| compound | symmetry | functional | result |
|---|---|---|---|
| Ti6NbMo2 | P-3m1 | r2SCAN | N(E<sub>F</sub>) 1.01 per eV per atom |
| monoclinic ordered TlIn<sub>0.5</sub>Al<sub>0.5</sub>Se<sub>2</sub> | C2 | r2SCAN+rVV10 | splitting of the top two valence bands 0.34 eV |